Formula, Case, Functional, Remark, E(q) − [E(q+1) + E(q−1)]/2 (positive means charge state q is never stable) [eV]
amorphous In-Ga-Zn oxide (In:Ga:Zn = 1:2:1), "O vacancy holding one H (charge 0; as H on metal; the missing O was bonded to 1 In, 1 Ga and 1 Zn; nearest metals Zn at 1.7 Å, Ga at 2.0 Å, In at 2.6 Å, Ga at 3.1 Å and Ga at 3.3 Å)", HSE, not checked against measurements; a learned potential made the glass; it may ionize in a larger cell, 0.63